Simulation summary

HSE06 on r2SCAN geometries run on amorphous In-Zn oxide (In:Zn = 2:1), O atom (bonded to 3 In and 1 Zn; 2.42 Å from the defect) at an O vacancy with one H 4.4 Å away (charge -1; as H on metal; the missing O was bonded to 2 In and 2 Zn; the metals nearest to the vacant site are In at 1.8 Å, In at 2.0 Å, Zn at 2.2 Å, Zn at 3.2 Å and In at 3.5 Å) (remark: such values missed their lab check; a learned potential made the glass; the structure isn't a minimum in HSE06; it may ionize in a larger cell; metals trap two of the electrons, and in HSE06 such forms are almost never as stable as charge +1) finished: C_Q (e²qQ/h) of ¹⁷O = 4.06 MHz
HSE06 on r2SCAN geometries run on Ga-Zn-O in the amorphous phase (Ga:Zn at. ratio 2:1), O atom (bonded to 3 Ga at 1.87 to 1.92 Å) (the lower in coupling of 2 such), melt-quench model no. 7, without defects (remark: such values missed their lab check; a learned potential made the glass) finished: C_Q (e²qQ/h) of ¹⁷O = 5.71 MHz